First-principles data

G0W0@ωB97X-D3(BJ)//ωB97X-D3(BJ) run on gaseous TiCl(OH)3, name: chlorotrihydroxotitanium (remark: not checked against measurements) finished: electron binding energy of occupied level 7, numbered downward from the highest with degenerate levels taken together = 23.7 eV, electron binding energy of occupied level 8, numbered downward from the highest with degenerate levels taken together = 30.8 eV
collision-limit rate theory on r2SCAN-D4//ωB97X-D3(BJ) run on gas-phase conversion of YCl3 to YCl2I via protonolysis by HI with release of HCl (remark: the same calculation in ωB97M-V missed its lab check on rates; no saddle was found, and the real rate may be far lower) finished: upper-bound log₁₀[k_∞(100 °C)/(cm³ molec⁻¹ s⁻¹)] = -10.5, upper-bound log₁₀[k_∞(200 °C)/(cm³ molec⁻¹ s⁻¹)] = -10.2, upper-bound log₁₀[k_∞(300 °C)/(cm³ molec⁻¹ s⁻¹)] = -10.1, upper-bound log₁₀[k_∞(400 °C)/(cm³ molec⁻¹ s⁻¹)] = -9.9